Computed values

Compound	Symmetry	Functional	V/N [Å³/atom]
TiPtZn2	Fm-3m, No. 225	LDA	13.7
Cd2Pb2SbP3	C2, No. 5	r2SCAN+rVV10	28.8